Simulation summary

Calculations on Th2Ag2Zn15 (space group R-3m) with r2SCAN yield a shear modulus of elasticity of 58 GPa and an E of 147 GPa.
With r2SCAN, we obtain for orthorhombic YMoO3 (space group Pnma) an equilibrium crystal shape (ECS) elongation of 1.02, a flatness of the crystal's equilibrium form of 1.02, an area fraction of the dominant facet family in the Wulff shape of 45 %, a Wulff-shape surface energy Σγ_hkl A_hkl/ΣA_hkl of 1.63 J m⁻², an energy of formation of a 5 nm nanocrystal of -2.652 eV/atom and an equilibrium crystal shape (ECS) sphericity Ψ of 0.952.
Calculations on orthorhombic Sc3Zr2In3 (space group Immm) with r2SCAN yield a theoretical density of 6.09 g/cc, a formation energy with respect to competing phases of 21 meV per atom, a cohesive energy of 4.26 eV/atom and an electronic density of states at the Fermi level N(EF) of 0.65 per eV per atom.
Calculations on tetragonal Nb5Pd2 (space group I4/mmm) with a learned potential, on slabs that it relaxed and DFT didn't yield a Wulff-averaged surface energy from slabs optimized by a machine learning interatomic potential without DFT relaxation of 2.50 J m⁻², a relative area of the predominant {hkl} family on the equilibrium crystal shape (ECS), from MLIP-optimized slabs without DFT reoptimization of 24.4 %, a Wulff shape flatness (MLIP-relaxed slabs, no DFT relaxation) of 1.17, an elongation of the equilibrium crystal shape from slabs relaxed with a machine-learned potential rather than DFT of 1 and a Wulff particle sphericity Ψ (surface slabs relaxed by a machine-learning force field, not DFT) of 0.96.
Calculations on Ga on Ta's site in M'-YTaO4 (space group P2/c) with the study of a defect (r2SCAN, along one configuration coordinate) yield a defect emission linewidth (FWHM) at T = 300 K of 0.67 eV and a Huang–Rhys parameter S of the defect center of 26.2.
With r2SCAN, we obtain for Hf3N (space group P63/mmc) a theoretical density of 13.25 g/cc, a cohesive energy of 6.94 eV/atom and an electronic density of states at the Fermi level N(EF) of 0.805 per eV per atom.
With rev-vdW-DF2, we obtain for monoclinic silicon disulfide (SiS2) (space group P21/c) a sliding barrier ΔE_slide of 2.03 meV Å⁻² and an interlayer sliding barrier (at the harder gap if there are two) of 2.03 meV Å⁻².
With r2SCAN, we obtain for the (0 0 1) facet of tetragonal AgCuCdSiS4 (space group I-4) a surface energy σ of 0.3 J m⁻².